* amorphous-phase InGaZnO4, O atom (neighbours Ga at 1.89 Å (which has 3 O), Zn at 1.99 Å (4 O), Zn at 2.01 Å (4 O), Ga at 2.34 Å (5 O); 1.63 Å from the defect) at an O vacancy holding one H (charge -1; as H on metal; the missing O was bonded to 2 Ga and 2 Zn; nearest metals Zn at 2.0 Å, Ga at 2.0 Å, Zn at 2.0 Å, Ga at 2.4 Å and Zn at 3.3 Å): r²SCAN (remark: such values missed their lab check; a learned potential made the glass; metals trap two of the electrons, and in HSE06 such forms are almost never as stable as charge +1) ¹⁷O QCC (C_Q) 3.48 MHz, EFG asymmetry parameter η 0.50